Computed values

We ran B3LYP-D4/C-PCM with no outer waters on the monocation [Cr(H3SiO4)2(H2O)4]⁺ in water solution (octahedral, quartet, ligand bound by 2 O, protonated at O ×6; ligand, in any protonation state: silicate) and found that its shortest chromium–ligand oxygen bond distance is 1.891 Å, its maximum Cr–O distance to the ligand is 1.897 Å, its shortest Cr–OH2 bond length is 2.032 Å and its greatest chromium–oxygen bond length to an aqua ligand is 2.086 Å.